{"compound": "Ni₅Si", "space_group": "Cmmm", "system": "(151) surface plane", "method": "r²SCAN", "specific surface energy [J/m^2]": 2.30}
{"compound": "Co₂Mn₄O₁₁", "space_group": "P1̄", "method": "r2SCAN+U", "volume per atom [Å3/atom]": 9.1}
{"compound": "Sr4MgTe5", "space_group": "R-3m", "system": "(10-17) surface", "method": "r2SCAN+rVV10", "specific surface energy [J/m^2]": 0.48}
{"compound": "A15 Mo3Ga", "space_group": "Pm-3n", "method": "r²SCAN", "magnetic moment per atom [μB/atom]": 0.00}